crystal	symmetry	case	method	remark	result
a 2-atom Au cluster on Ag(111)	-	unreacted with the surface	r²SCAN+rVV10	this method missed its lab check	energy of the heaped or upright form less the flat-lying form 1.38 eV
Ta_Rh at the Σ5 (310)[001] STGB of CsCl-type RhAl	-	solute coverage of one atom per 0.84 nm²	r2SCAN	not checked against measurements	segregation energy at the most stable site, relative to a substitutional site in bulk RhAl (negative = favorable segregation) -1.99 eV
Si(100)-(2×1) with 0.5 ML OH and 0.5 ML H, one of each per dimer, every OH on the same side of the dimer row	-	reaction O-H* + SiMe3(NMe2) → O-SiMe3* + HNMe2 (first ligand exchange), A = 1.18 nm² per surface cell	r²SCAN+rVV10	-	R(H-N) in the transition-state geometry, new bond 1.03 angstrom; R(Si-O) in the transition-state geometry, new bond 2.25 angstrom; R(O-H) in the transition-state geometry, bond broken 1.76 angstrom; R(Si-N) in the transition-state geometry, bond broken 1.92 angstrom; lower bound on the size of the imaginary frequency along the reaction coordinate at the TS 109 cm⁻¹
SiH₃SiH₂SiH₂* on Si-terminated C54-TiSi₂(111) precovered by Ti* at 17.6 nm⁻²	-	in-plane cell area 1.36 nm²	optB88-vdW//rev-vdW-DF2	the same calculation in rev-vdW-DF2 missed its lab check on clean surfaces; the program warned about an electronic state; an adsorbed state may be short-lived	formation energy referenced to gas-phase SiH₄ and H₂ -2.41 eV; ΔE_ads relative to the clean surface (positive = weaker adsorption) -1.80 eV
monoclinic HfO2	P21/c	In on Hf's site, in its lowest form at each charge	DD-r²SCAN	not checked against measurements	relaxation volume for q = -1, EF at the VBM 4.0 Å³; relaxation volume for q = -1, EF at the CBM 2.8 Å³; dE_f/dε_∥ ((001) biaxial strain, tension positive, charge state -1, EF = E_VBM) -70 meV/%; ∂E_form/∂ε for [100] uniaxial loading with free lateral relaxation, tensile strain positive, charge -1, Fermi energy at the VBM -60 meV/%
Mg-doped polar orthorhombic HfO₂ (Pca2₁) with Mg on 3.12% of cation sites and charge-compensating vacancies on 1.56% of O sites	-	zero external stress, single Hf₃₁MgO₆₃ SQS cell, concerted ferroelectric switching via tetragonal geometry	PBEsol	the same calculation in r2SCAN+rVV10 missed its lab check; real films switch at far lower fields	intrinsic coercive field from the maximum slope of the switching path, forward 16.0 MV/cm; Ec (intrinsic, max. path slope, backward) 13.5 MV/cm
Al₂Ca	Fd3̄m	V_Al–V_Ca complex	RPBE + transition-state theory with r²SCAN vibrations	the same calculation in r2SCAN missed its lab check on diffusion in compounds	log10(D_defect / cm² s⁻¹) at 300 °C -8.4
SrTiO₃ (perovskite)	-	(001) film clamped to the lattice of SrMoO3, space group Ima2, pseudocubic axes a ≤ b	PBEsol	not checked against measurements; the cell is polar, so this may be a frozen ferroelectric's response; omits the quantum motion that keeps real SrTiO3 non-polar	ionic polarization calculated from formal charges 23.0 μC cm⁻²
LaPd2Ga	Pnma	r2SCAN structure, axes c < b < a	PBEsol	-	resistivity–mean free path product for transport along a, constant-λ approximation 27.5 ×10⁻¹⁶ Ω m²; resistivity–mean free path product for transport along b, constant-λ approximation 20.4 ×10⁻¹⁶ Ω m²; ρλ along the c axis at constant λ 28.2 ×10⁻¹⁶ Ω m²; ratio λ/⟨σ⟩ of mean free path to direction-averaged conductivity (constant λ) 24.8 ×10⁻¹⁶ Ω m²
cubic SrTiO₃	Pm3̄m	silicon at the titanium position	r2SCAN	-	distance between Si and its nearest neighbor O in the +2 charge state 1.68 angstrom; magnitude of the Si displacement from its lattice site for defect charge +2 0.27 angstrom; distance between Si and its nearest neighbor O in the +1 charge state 1.77 angstrom; magnitude of the Si displacement from its lattice site for defect charge +1 0.08 angstrom
amorphous In-Ga-Zn oxide (In:Ga:Zn = 1:3:2)	-	O atom (bonded to 2 Ga and 1 Zn at 1.83 to 1.96 Å) (the lower in coupling of 2 such), defect-free, quenched sample 7	LAK on r²SCAN geometries	such values missed their lab check; a learned potential made the glass	C_Q (e²qQ/h) of ¹⁷O 4.26 MHz
dissociation of adsorbed CH₃N into CH₃* and N* on Si-terminated Mo₃Si(110)	-	-	rev-vdW-DF2	this method missed its lab check	forward activation barrier from the adsorbed reactant 1.80 eV
Ir	Fm3̄m	free-standing [110] NW (diameter 1.24 nm), 23-atom repeat unit	PBEsol on rescaled r²SCAN geometries	functionals differ widely on its moments; its moments gain little, and may vanish with more k-points	Fermi-level DOS per atom 1.42 states/(eV atom)
SiHCl₂* → SiHCl* + Cl* on Si-terminated HfSi(210) (b < c < a)	-	-	optB88-vdW//rev-vdW-DF2	not checked against measurements	ΔE of reaction with adsorbates at infinite separation -0.32 eV
a-In-Ga-O (cation ratio In:Ga = 1:1)	-	O atom (bonded to 2 In and 2 Ga; 2.82 Å from the defect) at an O vacancy holding one H (charge -1; as H on metal; the missing O was bonded to 3 In; nearest metals In at 1.7 Å, In at 1.9 Å, In at 2.4 Å, Ga at 3.4 Å and In at 3.4 Å)	LAK on r²SCAN geometries	such values missed their lab check; a learned potential made the glass; metals trap two of the electrons, and in HSE06 such forms are almost never as stable as charge +1	C_Q (e²qQ/h) of ¹⁷O 2.98 MHz
OH-terminated β-Ga₂O₃(010) (5.8 terminal and 5.8 bridging groups per nm²) with 0.7 HF adsorbed per nm²	-	removal of one surface atom as H2O(g), surface area of 1.37 nm² per cell	rev-vdW-DF2//r²SCAN+rVV10	not checked against measurements; an upper bound	E_rem, lowest value among the sites found, any ligands sourced from the surface 0.89 eV
substitutional I at a site 3.7 Å below the Cu(110) surface	-	-	BEEF-vdW on rescaled rev-vdW-DF2 geometries	the same calculation in rev-vdW-DF2 missed its lab check on pure metals	E_f(I_Cu) vs. HI(g) − 0.5 H₂(g) and solid Cu 2.42 eV
Mo(110), with half a layer of O in threefold hollows (2×1)	-	O atom (bonded to C, and to 2 Mo of the surface) of intact adsorbed acetylacetone (enol), coverage 0.89 per nm²	r²SCAN ΔSCF on r²SCAN+rVV10 geometries	not checked against measurements; at best metastable, as a reacted form is lower	core-level O 1s binding-energy shift (relative to O bonded to C in gaseous Hacac, after adding the adsorbate-free surface's work function) -0.03 eV; initial-state part of the O 1s shift (relative to O bonded to C in gaseous Hacac, after adding the adsorbate-free surface's work function) 2.83 eV; final-state (screening) part of the O 1s shift (relative to O bonded to C in gaseous Hacac, after adding the adsorbate-free surface's work function) -2.86 eV
Si dangling bond with two Si and one O back bonds near the Si(001)/HfSiO₄ interface	-	0.6 Å from the bottom HfSiO₄/Si(001) interface (interface 2), on the Si side	TASK	one site in one model; the same calculation in HSE06 failed its lab check	(+1/0) charge transition level above the Si VBM 0.12 eV
oxygen vacancy occupied by one hydrogen atom in amorphous InGaZnO₄ (quench rate 3 K/ps)	-	averaged across sites	HISS	a learned potential made the glass; not checked against measurements; leaves out levels buried in the valence band, so may be too shallow; some of its traps are shallow in r2SCAN, and may ionise in a larger cell	occupied KS defect level relative to the CBM, charge state -1 -1.62 eV
previously bare (111) facet of bixbyite-phase In₂O₃ on which O atoms at an areal density of 0.6 nm⁻² have each been replaced with 2 F	-	surface area of 1.78 nm² per cell	RPBE//r²SCAN+rVV10	-	modification-induced vacuum level shift, measured against the potential deep inside the slab 0.14 eV
4H-SiC	P63mc	O on C's site next to a vacancy of Si, 4H polytype, charge 0, spin 1, on the hexagonal site of C and the quasi-cubic site of Si, about Cs symmetry	r²SCAN on HSE06 geometries	such values missed their lab check; not corrected for spin contamination	axial ZFS DSS from the spin-spin interaction alone 1911 MHz; magnitude of the spin-spin contribution to the fine-structure parameter E 320 MHz
aqueous reaction H4F2O3Si3 (SMILES F[Si]1(F)O[SiH2]O[SiH2]O1) + H2O → SiF2(OH)(OSiH2OSiH2OH)	-	1 molar in pure water, molecules treated as undissociated, explicit solvent omitted	LC-ωPBE-D3(BJ)/SMD//B3LYP-D4	checked against only a few measurements	reaction free energy at 25 °C 4.6 kJ/mol
one Ru atom adsorbed on 4% biaxially tensile-strained free-standing pristine monolayer 1H-MoS₂	-	-	rev-vdW-DF2 on r²SCAN+rVV10 geometries	the same calculation in r2SCAN+rVV10 missed its lab check	Eb at the lowest-energy site, relative to the free atom (positive = bound) 3.70 eV; ETS − E_free atom for penetration through the sheet -2.45 eV